First-principles data

At the r2SCAN+rVV10 level, a surface Co atom (bonded to 7 Si, and to C of the adsorbate; 0.4 Å below the adsorbate-free surface's top heavy atom) beside reacted CF3 (split into CF2 (on Co and Si) and F (on Si)) on pristine CoSi<sub>2</sub>(111) terminated by a complete Si–Co–Si triple layer (coverage 0.91 per nm²) (remark: other products may be lower) shows a shortest bond length Co-Si of 2.26 Å, a longest bond length Co-Si of 2.47 Å and a bond length Co-C (to the adsorbate) of 1.98 Å.